DFT results

We ran DFT-r2SCAN on the (112̄0) surface of Cd₅S₄Se in #166 (thickness t = 3.8 Å) and found that its ionisation energy is 5.56 eV.
Experiment gives SnO (P4/nmm) an ionisation energy of 4.65 eV (film, p-type, measured in air, photoelectron spectroscopy in air). We ran EV93 on a two-dimensional crystal of tin monoxide (SnO) in #29 (number of layers: 2) and found that its ionisation energy is 4.69 eV.
We ran DFT-PBEsol on the (101̄0) surface of LiF₂H in #166 (thickness t = 5.2 Å) and found that its ionisation energy is 8.30 eV.
We ran HISS on the (010) surface of TlInF₃ in #12 (thickness t = 8.7 Å) and found that its ionisation energy is 6.33 eV.
We ran rev-vdW-DF2 on a two-dimensional crystal of PdTeI₂ in #11 (1 layer thick) and found that its ionisation energy is 5.91 eV.
When the (100) surface of Rb₄OBr₂ in #139 (thickness t = 13.5 Å) is calculated with DFT-PBEsol, the ionisation energy is 2.26 eV.
When the (001) surface of AgBS2 in C2/c (6.9 Å film) is calculated with DFT-r2SCAN, the ionisation energy is 6.30 eV.
We ran DFT-HSE06 on a two-dimensional crystal of Si₂Te and found that its ionisation energy is 4.43 eV.
We ran DFT-r2SCAN on a sheet of ZrS3 and found that its ionisation energy is 6.33 eV.
When the (001) surface of CaCoF₄ in #88 (thickness t = 8.2 Å) is calculated with HSEsol, the ionisation energy is 7.44 eV.
When the (010) surface of Mg2CdHgSe4 in Cm (6.4 Å film) is calculated with DFT-r2SCAN, the ionisation energy is 5.99 eV.
We ran vdW-DF2 on the (110) surface of AuSbTe in #15 (thickness t = 12.6 Å) and found that its ionisation energy is 5.02 eV.
We ran HISS on the (112̄0) surface of CdGa₂HfO₆ in #164 (thickness t = 6.8 Å) and found that its ionisation energy is 7.13 eV.
When the (010) surface of Bi₂InS₄I in #12 (thickness t = 5.9 Å) is calculated with DFT-r2SCAN, the ionisation energy is 5.74 eV.
When the (100) surface of Li₂RaSiS₄ in #121 (thickness t = 16.5 Å) is calculated with N12, the ionisation energy is 5.62 eV.
When a two-dimensional crystal of WMo₂S₆ is calculated with TPSS, the ionisation energy is 5.89 eV.